Formula & Space group & Functional & Formation energy from the elements [eV/atom] \\
\hline
orthorhombic ordered GaP0.25As0.5Sb0.25 & Amm2 & PET-OMAD-S+D3(BJ) (machine-learned potential) & -0.21 \\